Simulation summary

r²SCAN predicts that the MoFe₂B₄ (001) surface (Immm) (12.5 Å film) (remark: doubtful: it includes the strain energy of another functional's geometry) has an E_surf of 2.06 J/m².
GGA-PBE predicts that the KHS (010) surface (P2₁/m) (12.2 Å film) (remark: doubtful: it includes the strain energy of another functional's geometry) has an E_surf of 0.20 J/m².
revPBE+D3(BJ) gives the (10-10) surface of LiAgF2 (R-3m) (5.1 Å film) (remark: doubtful: it includes the strain energy of another functional's geometry) an E_surf of 0.77 J/m².
GGA-PBE predicts that the YIn₂GaN₄ (010) surface (Cm) (7.1 Å film) has an E_surf of 1.06 J/m².
DFT-LDA predicts that the AlCu (112̄0) surface (P6̄m2) (7.0 Å film) has an E_surf of 1.54 J/m².
DFT-LDA gives the (001) surface of anatase-type ZrO2 (I41/amd) (13.5 Å film) (remark: doubtful: it includes the strain energy of another functional's geometry) an E_surf of 1.45 J/m². In experiments on ZrO2 (amorphous), the mean surface energy is 0.7 J/m² (surface enthalpy, derived from calorimetric data).
GGA-PBEsol gives the CoCuSn₂ (112̄0) surface (P3̄m1) (4.0 Å film) an E_surf of 1.25 J/m².
GGA-PBEsol gives the ordered AlP₀.₅As₀.₅ (010) surface (Cm) (17.9 Å film) (remark: doubtful: it includes the strain energy of another functional's geometry) an E_surf of 0.90 J/m².
GGA-PBEsol predicts that the (001) surface of TaW2 (Fmmm) (6.7 Å film) has an E_surf of 3.62 J/m².
PET-OMat-S (machine-learned potential) predicts that the L12-ordered Fe₃Pt (111) surface (6.4 Å film) has an E_surf of 1.96 J/m².
MACE-MPA-0 (machine-learned potential) gives the pyrite-type PtSb₂ (001) surface (6.5 Å film) an E_surf of 0.60 J/m².
SevenNet-l3i5 (machine-learned potential) predicts that the tetragonal HfO₂ (100) surface (7.1 Å film) has an E_surf of 0.94 J/m².